Calculated properties

formula	system	method	remark	calculated centroid of the majority-spin C p-derived in-gap level, measured from the valence band maximum [eV]	calculated bottom of the majority-spin C p level in the gap above the valence band edge [eV]	calculated upper edge of the majority-spin C p in-gap level relative to the VBM [eV]	electron filling of the majority-spin carbon p level in the bandgap [%]	share on C of the majority-spin C p level in the gap [%]
InAlP2 (P-4m2) with C on 12.5% of the In sites (1.4×10²¹ cm⁻³)	ordered alloy, periodic array of neutral dopants, at the undoped r2SCAN lattice, site symmetry m, no spin-orbit coupling	LAK on r²SCAN geometries	not checked against measurements; another form is close in energy, and other methods may prefer it	0.42	0.27	0.56	100	30
AlN (P63mc) with C on 2.78% of the Al sites (1.3×10²¹ cm⁻³)	periodic array of neutral dopants, at the undoped r2SCAN lattice, site symmetry m, no spin-orbit coupling	HSE06 on r²SCAN geometries	not checked against measurements	2.80	2.71	2.86	100	50